Simulation summary

compound & space group & experiment & theory & refractive index & birefringence \\
\hline
LiAsO2 & Iba2 & - & r2SCAN, of the electrons alone, at long wavelengths & 1.746 & 0.197 \\
germanium monosulfide (GeS) & #186 & GeS (Pnma): refractive index 3.48 (at 589 nm) & r2SCAN, of the electrons alone, at long wavelengths & 2.337 & 0.849 \\
Na2CuTaS4 & #121 & - & r2SCAN, of the electrons alone, at long wavelengths & 2.430 & 0.397 \\
NaSbSe2 & #166 & - & r2SCAN, of the electrons alone, at long wavelengths & 3.261 & 1.100 \\
neodymium tantalate (NdTaO4) & #4 & - & r2SCAN, of the electrons alone, at long wavelengths & 2.157 & 0.046 \\
BaMg3S4 & #6 & - & r2SCAN, of the electrons alone, at long wavelengths & 1.977 & 0.038 \\
NaNbSe2 & #194 & - & r2SCAN, of the electrons alone, at long wavelengths & 3.430 & 1.368 \\
Ac2MgZrO6 & #14 & - & PBEsol, of the electrons alone, at long wavelengths & 2.193 & 0.022 \\
zirconyl sulfate (ZrO(SO4)) & #119 & - & r2SCAN, of the electrons alone, at long wavelengths & 1.870 & 0.266 \\
zircon-type erbium phosphate & - & refractive index 1.852 (at 589 nm, along c) & r2SCAN, of the electrons alone, at long wavelengths & 1.766 & 0.095 \\
RbBiSe2 & #166 & - & r2SCAN, of the electrons alone & 2.837 & 0.863 \\
tribarium tungstate (Ba3WO6) & #148 & - & r2SCAN, of the electrons alone, at long wavelengths & 2.048 & 0.002 \\
Ba5Zr5Ge2S19 & #12 & - & r2SCAN, of the electrons alone, at long wavelengths & 2.802 & 0.073 \\
aluminum hydride (AlH3) & #221 & - & r2SCAN, of the electrons alone, at long wavelengths & 1.890 & 0.000 \\
Li3Sc(BO3)2 & #147 & - & r2SCAN, of the electrons alone, at long wavelengths & 1.727 & 0.072 \\
Cs2ZrSCl4 & #99 & - & r2SCAN, of the electrons alone, at long wavelengths & 1.773 & 0.383 \\
β-alumina-type CuAl11O17 & - & - & r2SCAN, of the electrons alone, at long wavelengths & 1.702 & 0.012 \\
silver metavanadate (AgVO3) & #161 & - & r2SCAN, of the electrons alone, at long wavelengths & 2.634 & 0.530 \\
wurtzite magnesium selenide & #186 & MgSe (phase not stated): refractive index 2.44 (at 589 nm) & r2SCAN, of the electrons alone, at long wavelengths & 2.057 & 0.024 \\
KHgScTe3 & Cmcm & - & r2SCAN, of the electrons alone & 2.864 & 0.829 \\
CdTiO3 & Pna21 & - & r2SCAN, of the electrons alone, at long wavelengths & 2.479 & 0.056 \\
Pb2(BO3)F & P1 & - & r2SCAN, of the electrons alone, at long wavelengths & 2.024 & 0.178 \\
RbCuO & #63 & - & r2SCAN, of the electrons alone, at long wavelengths & 1.916 & 0.616 \\
La2Ti3O9 & #165 & - & r2SCAN, of the electrons alone, at long wavelengths & 2.433 & 0.065 \\